Computed values

formula, symmetry, theory, remark, GaP–GaN mixing energy (F-43m endmembers as reference) [meV atom⁻¹]
Ga4P3N, P-43m, PBEsol+D3(BJ), doubtful: it includes the strain energy of another functional's geometry, 150.8